First-principles data

Task: estimate the PET-OMAD-S (machine-learned potential) result for orthorhombic Ga3Ir3TiHf2Mg3 [Imm2] (+3.6% biaxial strain in the (001) plane).
Answer: strain energy 9.958 meV/atom and mean in-plane stress (negative in compression) 3.235 GPa

Task: estimate the PBEsol result for monoclinic Mg5CaSe6 [C2/m] (+0.5% biaxial strain in the (100) plane).
Answer: strain energy 0.410 meV/atom and mean in-plane stress (negative in compression) 0.618 GPa